DFT results

Calculations on Y/F co-doped SrZrO₃ perovskite (1 Y replacing Zr and 1 F replacing O per 8 f.u.) (lowest arrangement found, stress-free, space group P1, pseudocubic axes a ≤ b ≤ c) with PBEsol on r2SCAN+rVV10 geometries (remark: not checked against measurements) yield a ⟨Z*aa⟩ of F of -2.26 e, a bb component of the Born effective charge tensor averaged over F sites of -1.32 e and an average dynamical effective charge of fluorine in the c direction of -1.21 e.